DFT results

the reaction Ti(CH3C(CH2)CH3)(CH3)Cl2* → Ti(CH3)Cl2* + CH3C(CH2)CH3* on Al-terminated Al3Ti(110)
functional: harmonic transition-state theory on r2SCAN+rVV10//rev-vdW-DF2
remark: the same calculation in rev-vdW-DF2 missed its lab check on barriers; the saddle is mainly another motion than the bond's breaking
log10 of the forward rate constant in s⁻¹ (200 °C): 4.8
log10 of the forward rate constant in s⁻¹ (300 °C): 6.2
log10 of the forward rate constant in s⁻¹ (400 °C): 7.2

neutral Cu atom interacting with a neutral Mo atom in vacuum, lowest electronic state found, head-on collision, by centre-of-mass energy
functional: scalar-relativistic r2SCAN
remark: not checked against measurements
distance of closest approach (at 1 eV): 1.838 Å
distance of closest approach (at 3 eV): 1.722 Å
distance of closest approach (at 10 eV): 1.521 Å
distance of closest approach (at 30 eV): 1.295 Å
distance of closest approach (at 100 eV): 1.036 Å
distance of closest approach (at 300 eV): 0.812 Å